When tetragonal chromium(II) oxide (P4_2/mmc, #131) is calculated with r2SCAN, the electron effective mass is 0.94 electron masses. When CoPtPdSi3 (P4mm) (at 10 GPa) is calculated with AM05, the density of states within about 0.2 eV of the Fermi level is 0.480 states/eV per atom. We ran SevenNet-l3i5 (machine-learned potential) on tetragonal AgAuGa2Se4 (silver gold gallium selenide) (I-4, #82) (+1.5% uniaxial deformation along [100]) and found that its energy relative to the unstrained cell is 0.457 meV/atom and its uniaxial stress, positive in tension is 0.421 GPa. We ran DD-PBE0 on monoclinic C7H8Te (P2_1, #4) and found that its computed band gap is 4.80 eV.